Calculations on the (001) surface of InTe5 in Cm with r2SCAN+rVV10 yield a surface energy γ of 0.3 J m⁻².
Calculations on Ba2CuN2Ni2 in Cmce with r²SCAN yield a cell volume per atom of 20 A^3/atom.
With r²SCAN, we obtain for Ba2O6PaY in Fm-3m a magnetic moment per atom of 0.0 μ_B/atom.
Calculations on the (011) surface of NaNbO3 in Pnma with r²SCAN yield a VBM depth below vacuum of 6.1 eV.
With r2SCAN+rVV10, we obtain for InAl2N3 in Cm a magnetic moment per atom of 0.0 μ_B/atom.
With r2SCAN+rVV10, we obtain for the (011) surface of Hg8Zn3NiTe12 in P1 a surface energy γ of 0.3 J m⁻².
Calculations on Ag24P7RuTe32 in Cm with r2SCAN+rVV10 yield a cell volume per atom of 29 A^3/atom.
With r²SCAN, we obtain for Hf3InTc2 in P4/mmm a bulk modulus K of 150 GPa.